DFT results

HfZrSiGeO8 (I-4) | SCAN (remark: doubtful: it includes the strain energy of another functional's geometry) | energy of mixing ΔE_mix (reference states: HfZrGe2O8 and HfZrSi2O8, both in space group I-4): 4.746 meV per atom